ordered Ge0.25Si0.75 in P-4m2, Co substituting for Si, ordered alloy, 4-fold Si-coordinated 1c site, mean host bond length 2.36 Å
functional: HSE06
nearest-neighbour Co–Si distance, charge state -2: 2.31 Å
displacement of Co from the lattice site in charge state -2: 0.01 Å

zincblende Ge0.5Si0.5 in F-43m, Co substituting for Ge
functional: r2SCAN
nearest-neighbour Co–Si distance, charge state +1: 2.24 Å
displacement of Co from the lattice site in charge state +1: 0.11 Å
nearest-neighbour Co–Si distance, charge state 0: 2.23 Å
displacement of Co from the lattice site in charge state 0: 0.03 Å
nearest-neighbour Co–Si distance, charge state -2: 2.16 Å
displacement of Co from the lattice site in charge state -2: 0.20 Å